First-principles data

formula; symmetry; case; measured; theory; remark; result
ordered Ga0.75Al0.25P0.75As0.25; Cm; +1% biaxial strain in the (001) plane; -; r2SCAN; -; reciprocal of the direction-averaged inverse hole effective mass 0.228 m_0
InSbSe3; R3m; -1.5% biaxial strain in the (0001) plane; -; r2SCAN+D3(BJ); -; "reciprocal of the direction-averaged inverse hole effective mass 0.499 m_0; energy difference ΔE with respect to the unstrained lattice 4.000 meV atom⁻¹; ⟨σ_∥⟩ (tension positive) -1.653 GPa"
ordered Ga0.5Al0.5P; P3m1; +2.4% biaxial strain in the (11-20) plane, other dimensions held; -; PBEsol; -; reciprocal of the direction-averaged inverse hole effective mass 0.271 m_0
Ca2ZnO2Cl2; I4/mmm; at 15 GPa; -; r2SCAN; -; reciprocal of the direction-averaged inverse hole effective mass 0.688 m_0
Ga2AlSb3; Imm2; -; -; PBE; -; reciprocal of the direction-averaged inverse hole effective mass 0.081 m_0
ordered Mg0.5Cd0.5Te; P3m1; at 2 GPa; -; optB88-vdW; -; reciprocal of the direction-averaged inverse hole effective mass 0.309 m_0
HfSiC2; P63mc; -; -; PW91; -; reciprocal of the direction-averaged inverse hole effective mass 0.411 m_0
GeSiO4; C2; -0.5% uniaxial strain along [001]; -; PBE+D3(BJ); doubtful; reciprocal of the direction-averaged inverse hole effective mass 8.491 m_0
ordered MoS0.75Se1.25; Pm; -; -; PBE+D3(BJ); -; reciprocal of the direction-averaged inverse hole effective mass 0.868 m_0
Ta2O5; Pmmn; -0.5% biaxial strain in the (100) plane; -; PBE; -; "reciprocal of the direction-averaged inverse hole effective mass 2.249 m_0; energy difference ΔE with respect to the unstrained lattice 0.797 meV atom⁻¹; ⟨σ_∥⟩ (tension positive) -1.731 GPa"
CaMgCd2Cl8; P2/m; +3.38% shear strain between [010] and [100]; -; PBE+D3(BJ); doubtful; reciprocal of the direction-averaged inverse hole effective mass 1.633 m_0
B2 RbCl; -; +1% biaxial strain in the (110) plane; -; GLLB-SC; doubtful; reciprocal of the direction-averaged inverse hole effective mass 1.782 m_0
Y2GeSiO7; Cm; +3% uniaxial strain along [001], other dimensions held; -; r2SCAN; doubtful; reciprocal of the direction-averaged inverse hole effective mass 3.513 m_0
Ge2CO2; I-4m2; -; -; mBJ; -; reciprocal of the direction-averaged inverse hole effective mass 0.852 m_0
ordered PbZr0.5Ti0.5S3; Amm2; -; -; PBEsol; -; reciprocal of the direction-averaged inverse hole effective mass 0.596 m_0
ordered Sn0.75Si0.25O2; Pmmm; +2% biaxial strain in the (010) plane, other dimensions held; -; PBE; -; "reciprocal of the direction-averaged inverse hole effective mass 2.078 m_0; ⟨σ_∥⟩ (tension positive) 9.107 GPa"
spinel CdIn2O4; Fd-3m; -; -; PBEsol; doubtful; reciprocal of the direction-averaged inverse hole effective mass 3.412 m_0
KScHf2O6; Amm2; -; -; mBJ; -; reciprocal of the direction-averaged inverse hole effective mass 2.101 m_0
Ga2PAs; Cm; -2% biaxial strain in the (100) plane; -; LDA; -; "reciprocal of the direction-averaged inverse hole effective mass 0.164 m_0; energy difference ΔE with respect to the unstrained lattice 9.610 meV atom⁻¹; ⟨σ_∥⟩ (tension positive) -3.649 GPa"
GeCSi2O8; P3; at 5 GPa; -; r2SCAN; -; reciprocal of the direction-averaged inverse hole effective mass 1.893 m_0
Sc2BiAlO6; R3; -; -; r2SCAN; -; reciprocal of the direction-averaged inverse hole effective mass 1.935 m_0
MgNb2O6; Pbcn; +2.25% shear strain between [100] and [010]; -; PBEsol; -; "reciprocal of the direction-averaged inverse hole effective mass 2.059 m_0; energy difference ΔE with respect to the unstrained lattice 1.225 meV atom⁻¹; σ_shear 1.540 GPa"
Cu3TeS3Cl; R3m; +1.5% shear strain between [1-100] and [11-20]; -; PBEsol; doubtful; reciprocal of the direction-averaged inverse hole effective mass 0.840 m_0
bromargyrite (AgBr); -; -1% biaxial strain in the (111) plane; "unstrained AgBr (Fm-3m): hole mass = 0.79 m_e (single crystal, polaron mass; one of two values from band anisotropy, cyclotron resonance)"; GFN1-xTB (tight binding); doubtful; reciprocal of the direction-averaged inverse hole effective mass 0.684 m_0
ordered Hf0.25Ti0.25Zr0.5O2; P-42m; -; -; PBEsol; doubtful; reciprocal of the direction-averaged inverse hole effective mass 2.276 m_0
chalcopyrite ZnGeAs2; -; -1.5% biaxial strain in the (110) plane, other dimensions held; unstrained ZnGeAs2 (chalcopyrite, I-42d): hole mass = 0.4 m_e; PBEsol; -; "reciprocal of the direction-averaged inverse hole effective mass 0.063 m_0; energy difference ΔE with respect to the unstrained lattice 5.579 meV atom⁻¹; ⟨σ_∥⟩ (tension positive) -2.678 GPa"
CdMnTe2; Cm; +3% uniaxial strain along [100]; -; PBEsol; doubtful; reciprocal of the direction-averaged inverse hole effective mass 0.468 m_0
ordered CdS0.5Se0.5; P3m1; +2.25% biaxial strain in the (11-20) plane; -; PBE; -; reciprocal of the direction-averaged inverse hole effective mass 0.275 m_0
PbSi4C5; R3m; -; -; PBE; -; reciprocal of the direction-averaged inverse hole effective mass 0.615 m_0
BrF3; Cmc2_1; -0.5% biaxial strain in the (001) plane; -; r2SCAN+D3(BJ); -; reciprocal of the direction-averaged inverse hole effective mass 2.078 m_0
3R-CuInO2; -; -; -; r2SCAN; doubtful; reciprocal of the direction-averaged inverse hole effective mass 3.304 m_0
ordered Si0.5Ge0.5; C2/c; at 0.5 GPa; -; MS2; -; reciprocal of the direction-averaged inverse hole effective mass 0.193 m_0